Calculated properties

intermetallic Nb4ReMo (space group Cmmm), under 4.5 GPa pressure by r²SCAN → maximum distance from Mo to its first-shell neighbors 2.754 Å, relative volume change -1.939 %
wolframite-type MoNiO4 (space group P2/c), under 20 GPa pressure by HSE → maximum distance from Mo to its first-shell neighbors 2.088 Å, relative volume change -9.238 %